Calculated properties

r2SCAN+rVV10 predicts that a 2D slab of Sn3Zr2S7Se3 (Cm, monoclinic) (layer count 1) has a theoretical Eg^dir of 1.476 eV. HISS predicts that the (010) surface of K2Li2ThS4 (C2/m) (8.2 Å film) has a theoretical Eg^dir of 2.752 eV.